K8Zn8Mo12O47(O2) [P1] / r2SCAN meta-GGA / density: 3.93 g/cm³ / energy above competing phases: 38 meV/atom / cohesive energy: 4.98 eV/atom
MgNiZrTi3O10 [P2/m] / HSE06 hybrid DFT / computed least direct gap: 3.56 eV / density: 4.21 g/cm³ / energy above competing phases: 45 meV/atom